Computed values

Formula	Space group	System	Theory	Result
ordered Ga0.25Al0.75P	P-43m	magnesium-on-gallium substitution, at the defect's most favorable μ limit	r2SCAN with HSE06 band edges	ΔE_f(q = 0) with the Fermi energy at the VBM 1.66 eV; ΔE_f(q = -1) with the Fermi energy at the VBM 1.78 eV
ordered Sr0.75Ca0.25O	Cmmm	vacancy on the calcium sublattice, at the defect's most favorable μ limit	r2SCAN with HSE06 band edges	formation energy with the Fermi level at midgap 0.47 eV